DFT results

## trigonal ordered SnReSe2.5Te1.5 (No. 156), pressure: 6 GPa
rev-vdW-DF2 results
volume: 22.4 Å³/atom

## rhombohedral Ti2Si5C7 (No. 160), (0001) plane strained biaxially by -1.5%
r2SCAN meta-GGA results
electron effective mass: 0.54 m_e